formula	space group	system	functional	remark	IP [eV]
SrAgTeF	P4/nmm	(100) surface, 8.6 Å film	r²SCAN	-	3.35
Cd2CaCs2S4	C2/m	(010) facet, 4.2 Å thick	HSE	-	5.00
beta-AlLiH4	-	(001) facet, 5.2 Å thick	HSE	-	7.23
CuP2BiSe6	R-3	freestanding sheet, 1 ML	HSE06+D3	doubtful	6.33